[rev-vdW-DF2] iPrOH adsorbed on Mo(110), with half a layer of O in threefold hollows (2×1), coverage 0.89 per nm², intact: shortest bond from adsorbate O to surface Mo = 2.37 Å
[rev-vdW-DF2] CO2 adsorbed on Mo/N-terminated β-Mo2N(001): shortest bond from adsorbate O to surface Mo = 2.09 Å, shortest bond from adsorbate C to surface Mo = 2.16 Å, O-C bond length within the adsorbate = 1.31 Å
[rev-vdW-DF2] H2O/MoSi2(110) (tetragonal phase, Mo/Si-terminated): shortest bond from adsorbate O to surface Mo = 2.35 Å, O-H bond length within the adsorbate = 0.98 Å